DFT results

In experiments on InAs (Fm-3m), the bulk modulus is 40.6 GPa (rock-salt, high-pressure phase, extrapolated to zero pressure, EDXD).
Q: What does WC give for NaCl-type InAs?
A: The compression modulus is 73 GPa.

Task: estimate the PBE+D4 result for orthorhombic In3N2As in Imm2.
Answer: mean density of states in a window of roughly ±0.2 eV centred on EF 0.095 states/eV per atom

Task: estimate the PBEsol+D3(BJ) result for hexagonal AlS (aluminum sulfide) in P63mc.
Answer: electron effective mass m* 0.55 m_e

Task: estimate the MACE-MPA-0+D3(BJ) (machine-learned potential) result for MgLu2O4 in I4/mmm (at 4.5 GPa).
Answer: lowest ω_opt(Γ) (< 0 if imaginary) -105.9 cm^-1

Q: What does PBEsol give for cubic AgCu2Al intermetallic in F-43m?
A: The lowest ω_opt(Γ) (< 0 if imaginary) is 137.1 cm^-1.

Q: What does PBEsol give for orthorhombic Co3NiSi8 (cobalt nickel silicide) in Cmmm?
A: The mean density of states in a window of roughly ±0.4 eV centred on EF is 0.265 states/eV per atom.

Task: estimate the LDA result for hexagonal WC in P-6m2.
Answer: resistivity–mean free path product in the basal plane 23.75 10⁻¹⁶ Ω m² and out-of-plane (c-axis) ρλ product 27.88 10⁻¹⁶ Ω m²

Task: estimate the PBEsol result for orthorhombic Pb2ZrTiO6 (lead zirconium titanium oxide) in Pmm2 (-1.5% equibiaxial strain in (001)).
Answer: longest O–neighbour distance in the first coordination sphere 2.086 Å and lattice strain Δd/d0 of the (001) planes 2.977 %

Q: What does PBE give for CuAu-I ordered InGaAs2 in P-4m2?
A: The atomic volume is 27 Å³ per atom.

Q: What does r2SCAN give for cubic BiCo3F12 (bismuth cobalt fluoride) in Im-3m?
A: The maximum local spin moment is 3.230 μ_B.

Q: What does PBE give for rhombohedral SnP3 (tin phosphide) in R-3m (+4.5% axial strain in the [0001] direction) (remark: without LO-TO splitting)?
A: The top zone-centre optical mode is 401 cm^-1.

Q: What does PBE give for ZrSn3S8 in R-3m?
A: The a-axis lattice constant is 7.465 Å, the lattice parameter c is 18.24 Å, the ρ is 3.984 g/cm³, the average nearest-neighbor distance ⟨dNN⟩ is 2.599 Å, the shortest S nearest-neighbour distance is 2.597 Å and the longest S–neighbour distance in the first coordination sphere is 2.606 Å.